DFT results

Within r2SCAN+rVV10, the band of the Si-F stretch of F bonded to Si (4 modes per cell) on amorphous SiO2 with 4.1 F per nm² (1.5 nm² cell) (remark: not checked against measurements; one small patch, and a learned potential made the glass) is found to have an IR intensity per cell with the field normal to the surface of 150 km/mol.